Computed values

At the PBEsol level, a neutral Ge vacancy in B20 RhGe in P213 (32-atom cell) shows a density of states within about 0.4 eV of the Fermi energy of 0.506 states/eV per atom. According to PBEsol, a neutral Si monovacancy (VSi) in Ni3RuSi8 in Pm-3m, No. 221 (24-atom cell) has a density of states within about 0.4 eV of the Fermi energy of 0.342 states/eV per atom. At the PBE level, neutral antisite C on the B sublattice (CB) (next to 5 B and 1 C) in rhombohedral B13C2 (30-atom cell) (remark: doubtful: the average over energy may be far from the value at the Fermi level itself, and can even change the other way) shows a density of states within about 0.4 eV of the Fermi energy of 0.141 states/eV per atom. According to PBE, C substituting for N (CN) (site 1 of 3) in ordered Hf0.2Zr0.8N in C2/m, No. 12 (1 in 15) has a density of states within about 0.4 eV of the Fermi energy of 0.309 states/eV per atom. According to PBEsol, Ga substituting for Sn (GaSn) in CdSnAs2 (cadmium tin diarsenide) in R-3m, No. 166 (1 in 7) has a density of states within about 0.4 eV of the Fermi energy of 0.515 states/eV per atom. According to RPBE, TiWC2 in R-3m, No. 166 has a density of states within about 0.4 eV of the Fermi energy of 0.338 states/eV per atom. At the PBEsol level, TaWAl10 in P312, No. 149 (remark: doubtful) shows a density of states within about 0.4 eV of the Fermi energy of 0.283 states/eV per atom. According to WC, the (10-10) surface of WP in P63mc (5.2 Å film) has a density of states within about 0.4 eV of the Fermi energy of 0.575 states/eV per atom. At the rev-vdW-DF2 level, a neutral C interstitial in RuB2 in Pmmn (24-atom cell) shows a density of states within about 0.4 eV of the Fermi energy of 0.267 states/eV per atom. At the SCAN level, Si substituting for Sb (SiSb) (5-fold site) in CuZr2Sb3 in P-4m2, No. 115 (16.7% Si) shows a density of states within about 0.4 eV of the Fermi energy of 0.526 states/eV per atom. At the PBE level, HfWN2 in P-6m2 shows a density of states within about 0.4 eV of the Fermi energy of 0.180 states/eV per atom. According to PBEsol, a neutral Ru monovacancy (VRu) (next to 3 Pt and 9 Ru) in Ru3Pt in Imm2, No. 44 (36-atom cell) has a density of states within about 0.4 eV of the Fermi energy of 1.082 states/eV per atom.